Computed values

- RbIn4I5 (I4/m), +1.5% biaxial strain in the (001) plane: HSE06 strain normal to the (001) plane -0.354 %
- GaAl4N2P3 (I-4m2), (001) biaxial strain, ε = -2.4%: r2SCAN strain normal to the (001) plane 2.814 %
- Cu4Sn (I4/m), (001) biaxial strain, ε = +0.8%: r2SCAN strain normal to the (001) plane -1.362 %
- TaMo4 (I4/m), (001) biaxial strain, ε = +1.2%: r2SCAN strain normal to the (001) plane -0.770 %
- beryllium sulfide (P4_2/mnm), (001) biaxial strain, ε = +4.5%: r2SCAN strain normal to the (001) plane -1.946 %
- ordered ZnSn0.5Si0.5N2 (I-4), (001) biaxial strain, ε = +2%: r2SCAN strain normal to the (001) plane -2.338 %
- AuPt2Zn (I-4m2), (001) biaxial strain, ε = -2%: r2SCAN strain normal to the (001) plane 3.070 %
- AlPS4 (I-4), -3% biaxial strain in the (001) plane: r2SCAN strain normal to the (001) plane 3.386 %
- Hf4TaW3Si4 (I-42m), -2.25% biaxial strain in the (001) plane: PBEsol strain normal to the (001) plane 1.198 %
- YInAl2N4 (I-4), (001) biaxial strain, ε = +3%: r2SCAN strain normal to the (001) plane -5.584 %
- Pt5Au (P4/mmm), +2.4% biaxial strain in the (001) plane: r2SCAN strain normal to the (001) plane -3.863 %
- HfPdNi2Ge2 (P4mm), +3% biaxial strain in the (001) plane: r2SCAN strain normal to the (001) plane -3.518 %
- WO3 (P-421m), +0.75% biaxial strain in the (001) plane: PBEsol strain normal to the (001) plane -1.070 %
- YPt3P (P4mm), (001) biaxial strain, ε = -2%: r2SCAN strain normal to the (001) plane 1.650 %
- ordered In0.2Al0.8Sb (I-4m2), (001) biaxial strain, ε = -2.4%: r2SCAN strain normal to the (001) plane 2.289 %
- Ba6InGaO10 (I-42m), -1.5% biaxial strain in the (001) plane: r2SCAN strain normal to the (001) plane 1.295 %
- ordered Mg0.5Cd0.5Te (P-4m2), (001) biaxial strain, ε = -1.2%: r2SCAN strain normal to the (001) plane 1.616 %
- PtAu3 (C2/m), (001) biaxial strain, ε = +2.4%: r2SCAN strain normal to the (001) plane -3.601 %
- Cs2CaI4 (I4/mmm), +1.6% biaxial strain in the (001) plane: r2SCAN strain normal to the (001) plane -0.782 %
- Ag2HgGeS4 (I-42m), (001) biaxial strain, ε = -3%: HSE06 strain normal to the (001) plane 3.829 %
- HfZr2Cu (P4/mmm), (001) biaxial strain, ε = +1.6%: r2SCAN strain normal to the (001) plane -1.894 %
- NbN (I41md), +2.4% biaxial strain in the (001) plane: r2SCAN strain normal to the (001) plane -1.046 %
- Zn3SSe2 (I-4m2), (001) biaxial strain, ε = +1.6%: r2SCAN strain normal to the (001) plane -1.971 %
- AgAlSnS4 (I-4), (001) biaxial strain, ε = -0.8%: r2SCAN strain normal to the (001) plane 1.030 %